Calculated properties

r²SCAN+rVV10 gives Mo$_{2}$NaP$_{4}$H (space group P2$_{1}$/m) (remark: without LO-TO splitting) a top zone-centre optical mode of 2079 cm⁻¹.